DFT results

Formula & System & Functional & Remark & Activation barrier from the adsorbed reactant [eV] \\
\hline
reaction Si2H6* → 2 SiH3* on Co/Si-terminated CoSi(100) precovered with 1.9 (Cp) per nm² & in-plane cell area 1.56 nm² & RPBE//rev-vdW-DF2 & it may split as it lands & 0.67 \\